transition-state theory on r2SCAN+rVV10 predicts that the reaction HfCl4 → HfCl3* + Cl* at a full inhibitor layer of 1,2,4-triazole (bound by triazole → C2H3N3*; 2.7 per nm²), less one molecule per cell, on bare W(110) surface (cell footprint 1.48 nm², gas pressure set to 10 Pa) (remark: not checked against measurements; an unconfirmed saddle; the product can fall back, so it assumes a further step that takes 1 s; with estimated vibrations) has a log10 of the net rate per site in s⁻¹ at 150 °C, ignoring competing reactions of -1.3, a log10 of the net rate per site in s⁻¹ at 250 °C, ignoring competing reactions of -1.0 and a log10 of the net rate per site in s⁻¹ at 350 °C, ignoring competing reactions of -0.7. transition-state theory on optB88-vdW//r2SCAN+rVV10 gives the reaction [C2H3O2]* + HfCpCl3 → Cl* + [C2H3O2]Hf(C5H5)Cl2 (HfCpCl3 = trichloro(cyclopentadienyl)hafnium) at a full inhibitor layer of acetic acid (bound by AcOH + OH* → C2H3O2* + H2O; 3.4 per nm²) on a-SiO$_2$ slab with 4.1 surface OH per nm² (cell footprint 1.45 nm², gas pressure set to 10 Pa) (remark: not checked against measurements; an unconfirmed saddle; one patch of a glass that a learned potential made; the slab has a lower form; with estimated vibrations) a log10 of the net rate per site in s⁻¹ at 150 °C, ignoring competing reactions of -3.3, a log10 of the net rate per site in s⁻¹ at 250 °C, ignoring competing reactions of -3.2 and a log10 of the net rate per site in s⁻¹ at 350 °C, ignoring competing reactions of -3.1. transition-state theory on optB88-vdW//r2SCAN+rVV10 gives the reaction Ru(chd)(CO)3 → Ru(chd)(CO)2* + CO (Ru(chd)(CO)3 = tricarbonyl(1,3-cyclohexadiene)ruthenium) on amorphous Al2O3 with 7.2 OH per nm² (1.11 nm² cell, gas at 10 Pa) (remark: r2SCAN+rVV10 missed its lab check on sticking probabilities; one patch of a glass that a learned potential made; other bonds change too; the slab has a lower form) a log10 of the net rate per site in s⁻¹ at 150 °C, ignoring competing reactions of -6.2, a log10 of the net rate per site in s⁻¹ at 250 °C, ignoring competing reactions of -5.2, a log10 of the net rate per site in s⁻¹ at 350 °C, ignoring competing reactions of -4.5 and a log10 of the net rate per site in s⁻¹ at 450 °C, ignoring competing reactions of -4.0. transition-state theory on optB88-vdW//r2SCAN+rVV10 predicts that the reaction O-H* + Ti(NMe2)4 → O-Ti(NMe2)3* + HNMe2 (Ti(NMe2)4 = tetrakis(dimethylamido)titanium) on a-HfO$_2$ slab with 6.7 surface OH per nm² (cell footprint 1.19 nm², gas pressure set to 10 Pa) (remark: r2SCAN+rVV10 missed its lab check on sticking probabilities; includes a rearrangement of the surface; one patch of a glass that a learned potential made; other bonds change too) has a log10 of the net rate per site in s⁻¹ at 150 °C, ignoring competing reactions of 4.2, a log10 of the net rate per site in s⁻¹ at 250 °C, ignoring competing reactions of 4.2, a log10 of the net rate per site in s⁻¹ at 350 °C, ignoring competing reactions of 4.1 and a log10 of the net rate per site in s⁻¹ at 450 °C, ignoring competing reactions of 4.0. transition-state theory on rev-vdW-DF2//r2SCAN+rVV10 predicts that the reaction Mo(CO)6 → Mo(CO)5* + CO on β-Si3N4(0001) with 6.0 OH and 6.0 NH per nm² (1.50 nm² cell, gas at 10 Pa) (remark: this method missed its lab check on sticking probabilities; the slab has a lower form) has a log10 of the net rate per site in s⁻¹ at 150 °C, ignoring competing reactions of -12.9, a log10 of the net rate per site in s⁻¹ at 250 °C, ignoring competing reactions of -10.4, a log10 of the net rate per site in s⁻¹ at 350 °C, ignoring competing reactions of -8.7 and a log10 of the net rate per site in s⁻¹ at 450 °C, ignoring competing reactions of -7.5. transition-state theory on optB88-vdW//r2SCAN+rVV10 predicts that the reaction HfCp(OMe)3 → C8H13HfO3* + H* (by C-H scission; HfCp(OMe)3 = (cyclopentadienyl)trimethoxohafnium) on bare Cu(111) surface (cell footprint 0.88 nm², gas pressure set to 10 Pa) (remark: r2SCAN+rVV10 missed its lab check on sticking probabilities; assumes that the H is carried off; crowded by its periodic images; with estimated vibrations) has a log10 of the net rate per site in s⁻¹ at 150 °C, ignoring competing reactions of -7.6, a log10 of the net rate per site in s⁻¹ at 250 °C, ignoring competing reactions of -6.9, a log10 of the net rate per site in s⁻¹ at 350 °C, ignoring competing reactions of -6.4 and a log10 of the net rate per site in s⁻¹ at 450 °C, ignoring competing reactions of -6.1. transition-state theory on rev-vdW-DF2//r2SCAN+rVV10 predicts that the reaction Mo(C6H6)2 → C12H11Mo* + H* (by C-H scission) at a full inhibitor layer of acetic acid (bound by AcOH → C2H3O* + O* + ½ H2; 3.9 per nm²) on bare Mo(110) (1.54 nm² cell, gas at 10 Pa) (remark: not checked against measurements; a structure isn't fully relaxed; assumes that the H is carried off; the top may be a constrained point on the way into the layer; with estimated vibrations) has a log10 of the net rate per site in s⁻¹ at 150 °C, ignoring competing reactions of -16.6, a log10 of the net rate per site in s⁻¹ at 250 °C, ignoring competing reactions of -13.6 and a log10 of the net rate per site in s⁻¹ at 350 °C, ignoring competing reactions of -11.5. transition-state theory on optB88-vdW//r2SCAN+rVV10 predicts that the reaction Mo(cht)(CO)3 → C10H7MoO3* + H* (by C-H scission, on the surface's metal atoms; Mo(cht)(CO)3 = tricarbonyl(cycloheptatriene)molybdenum) on bare TiN(100) (1.16 nm² cell, gas at 10 Pa) (remark: r2SCAN+rVV10 missed its lab check on sticking probabilities; assumes that the H is carried off; the adsorbed molecule has a nearly broken bond; with estimated vibrations) has a log10 of the net rate per site in s⁻¹ at 150 °C, ignoring competing reactions of -6.5, a log10 of the net rate per site in s⁻¹ at 250 °C, ignoring competing reactions of -2.9, a log10 of the net rate per site in s⁻¹ at 350 °C, ignoring competing reactions of -0.5 and a log10 of the net rate per site in s⁻¹ at 450 °C, ignoring competing reactions of 0.3. transition-state theory on rev-vdW-DF2//r2SCAN+rVV10 predicts that the reaction [C4H9S]* + Ru(tmm)(CO)3 → [C4H9S]Ru(tmm)(CO)2* + CO (Ru(tmm)(CO)3 = tricarbonyl(trimethylenemethane)ruthenium) at a full inhibitor layer of butanethiol (bound by BuSH → C4H9S* + ½ H2; 5.7 per nm²) on bare Ru(0001) (1.57 nm² cell, gas at 10 Pa) (remark: not checked against measurements; from a constrained structure, not a true saddle; the final products' energy is unknown; with estimated vibrations) has a log10 of the net rate per site in s⁻¹ at 150 °C, ignoring competing reactions of -79.0, a log10 of the net rate per site in s⁻¹ at 250 °C, ignoring competing reactions of -64.2 and a log10 of the net rate per site in s⁻¹ at 350 °C, ignoring competing reactions of -54.0.